| Formula | Space group | Functional | Result |
|---|---|---|---|
| Ti3Ru4Ir | R-3m | GGA-PBEsol | density of states within about 0.2 eV of the Fermi energy 0.789 states/eV per atom; VRH shear modulus G 81.23 GPa; Hill Young's modulus E_H 220.1 GPa; elastic stiffness constant C11 377.6 GPa; elastic stiffness constant C12 231.8 GPa; elastic stiffness constant C13 163.7 GPa |
| IrRuGe4 | P4/mmm | LDA (VWN) | density of states within about 0.2 eV of the Fermi energy 0.704 states/eV per atom |